DFT results

Compound, Space group, Method, Remark, Energy at which direct absorption first reaches 1 per micrometre [eV], Computed energy difference ΔE (absorption onset minus band gap) [eV], Energy at which direct absorption first reaches 10 per micrometre [eV], Optical absorption coefficient for vertical transitions at a wavelength of 589 nm [per μm], "Ideal solar cell efficiency η (thickness L = 0.5 μm, direct absorption) [%]"
orthorhombic Ho(SO4)F, "Pnma, orthorhombic", r2SCAN shifted to the HSE06 gap, 4f levels left out, 8.29, 0.06, 8.68, 0.00, 0.0
trigonal Cs2PtTeO6, "P-3m1, trigonal", r2SCAN shifted to the HSE06 gap, -, 4.82, 0.24, 4.86, 0.00, 0.0
Sr3Ga10GeO20, C2/m, r2SCAN shifted to the HSE06 gap, -, 4.73, 0.18, 5.59, 0.00, 0.0
BaTi6O13, P-1, r2SCAN shifted to the HSE06 gap, -, 4.43, 0.12, 4.59, 0.00, 0.0
K3IF8, I4/mmm, r2SCAN shifted to the HSE06 gap + spin-orbit coupling, -, 5.08, 0.12, 5.08, 0.00, 0.0
triclinic C17H13BrO2Se, "P-1, triclinic", r2SCAN+rVV10 shifted to the HSE06 gap, -, 3.83, 0.47, 3.89, 0.00, 0.3
CsGdW2O8, P-3m1, r2SCAN shifted to the HSE06 gap, -, 6.23, 0.11, 6.42, 0.00, 0.0
Eu3P6O6N8, P-3, r2SCAN shifted to the HSE06 gap, -, 3.84, 0.26, 4.76, 0.00, 0.2
Li(XeF2)3(AsF6), P21, r2SCAN+rVV10 shifted to the HSE06 gap, -, 5.03, 0.08, 5.62, 0.00, 0.0
monoclinic C13H15Cl2NO, "P21, monoclinic", r2SCAN+rVV10 shifted to the HSE06 gap, -, 5.28, 0.12, 5.57, 0.00, 0.0
triclinic FeGeF6, "P-1, triclinic", r2SCAN+U shifted to the HSE06 gap, -, 5.29, 1.72, 7.74, 0.00, 0.0
orthorhombic LaGaO3, "Pnma, orthorhombic", r2SCAN shifted to the HSE06 gap, -, 5.59, 0.17, 6.24, 0.00, 0.0
M-YTaO4, "C2/c, monoclinic", r2SCAN shifted to the HSE06 gap, -, 6.03, 0.28, 6.27, 0.00, 0.0
C6H9N3OS, P21/c, r2SCAN+rVV10 shifted to the HSE06 gap, -, 4.24, 0.00, 4.28, 0.00, 0.0
monoclinic C12H8CuN2O4, "Cc, monoclinic", r2SCAN+rVV10 shifted to the HSE06 gap, -, 4.75, 0.75, 5.92, 0.00, 0.0
monoclinic KAsBr3, "C2/m, monoclinic", r2SCAN+rVV10 shifted to the HSE06 gap, -, 3.63, 0.33, 4.10, 0.00, 0.9